ordered Sn0.5Si0.5S0.5Se1.5, ultrathin sheet by PBEsol (remark: doubtful) -> workfunction 5.49 eV
vanadium disulfide (VS2), ultrathin sheet, constrained to the WS2 lattice by PBE -> workfunction 5.90 eV